crystal, space group, functional, remark, result, lab value
FeBiO4, I4_1md, r²SCAN+U, -, "largest site-resolved magnetic moment 3.99 Bohr magnetons; magnetization 0.00 T; lowest energy among non-FM spin configurations, referenced to FM -104 meV per magnetic atom", -
Ru2Sc2Ba5O13, Cmcm, r2SCAN meta-GGA, -, "largest site-resolved magnetic moment 1.53 Bohr magnetons; magnetization 0.00 T; lowest energy among non-FM spin configurations, referenced to FM -48 meV per magnetic atom", -
FeNiSmCaO6, P2_1, r²SCAN+U, 4f moments left out, "largest site-resolved magnetic moment 3.12 Bohr magnetons; magnetization 0.54 T; lowest energy among non-FM spin configurations, referenced to FM 20 meV per magnetic atom", -
NiFe2CrB4, Pmma, r2SCAN meta-GGA, the magnetic order is undecided, "largest site-resolved magnetic moment 1.96 Bohr magnetons; magnetization 0.81 T; unsigned degree of spin polarisation at E_F 16 %; lowest energy among non-FM spin configurations, referenced to FM 1 meV per magnetic atom", -
Ti4Fe7O18, P3, r²SCAN+U, the magnetic order is undecided, "largest site-resolved magnetic moment 3.81 Bohr magnetons; magnetization 0.14 T; lowest energy among non-FM spin configurations, referenced to FM -203 meV per magnetic atom", -
iron(III) oxide (Fe2O3), C2/c, r²SCAN+U, -, "largest site-resolved magnetic moment 3.96 Bohr magnetons; magnetization 0.53 T; lowest energy among non-FM spin configurations, referenced to FM -271 meV per magnetic atom", "Fe2O3 (maghemite (γ)): saturation magnetisation 0.511 T (297 K); Fe2O3 (α, corundum, R-3c): ordered moment 5 μB (for Fe, approximate, neutron diffraction)"
In2Ir3NiCo, P3, r2SCAN meta-GGA, the magnetic order is undecided, "largest site-resolved magnetic moment 2.11 Bohr magnetons; magnetization 0.25 T; unsigned degree of spin polarisation at E_F 8 %; lowest energy among non-FM spin configurations, referenced to FM 1 meV per magnetic atom", -
Ti3C, P63/mmc, r2SCAN meta-GGA, the magnetic order is undecided, "largest site-resolved magnetic moment 0.35 Bohr magnetons; lowest energy among non-FM spin configurations, referenced to FM -1 meV per magnetic atom", -
NbCo2Si, Cm, r2SCAN meta-GGA, -, "largest site-resolved magnetic moment 1.58 Bohr magnetons; magnetization 0.00 T; unsigned degree of spin polarisation at E_F 0.00 %; lowest energy among non-FM spin configurations, referenced to FM -8 meV per magnetic atom", -
MnSnVO6, P42nm, r²SCAN+U+rVV10, -, "largest site-resolved magnetic moment 2.68 Bohr magnetons; magnetization 0.50 T; lowest energy among non-FM spin configurations, referenced to FM 2 meV per magnetic atom", -
AgMn2, I4/mmm, r2SCAN meta-GGA, -, "largest site-resolved magnetic moment 3.98 Bohr magnetons; magnetization 0.00 T; unsigned degree of spin polarisation at E_F 0.00 %; lowest energy among non-FM spin configurations, referenced to FM -269 meV per magnetic atom", -
Fe2CaO3, Pmmn, r²SCAN+U, -, "largest site-resolved magnetic moment 3.32 Bohr magnetons; magnetization 0.00 T; lowest energy among non-FM spin configurations, referenced to FM -71 meV per magnetic atom", -